With r²SCANh, we obtain for Mg₃Hg₂Se₅ [C2, monoclinic] (remark: without LO-TO splitting) a highest zone-center phonon frequency of 291 cm-1.